Calculated properties

Formula & System & Functional & Computed band-gap energy [eV] \\
\hline
SnTiZr & (001) slab, ~8 Å thick, indexed on the ordered crystal's axes & MS-B86bl & 0.00 \\